Task: estimate the HSE06 hybrid DFT result for V_In + 2 H near the a-HfO$_{2}$/a-In$_{2}$O$_{3}$ interface (depth in a-In$_{2}$O$_{3}$ = 0.8 Å, relative to interface 1) (remark: one site in one model; the glass itself may hold the carrier; involves a charge at which the stack's own anions bond to each other; this method missed its lab check).
Answer: E$_{t}$ − E$_{v}$ (+1/-1), a-In$_{2}$O$_{3}$ 1.19 eV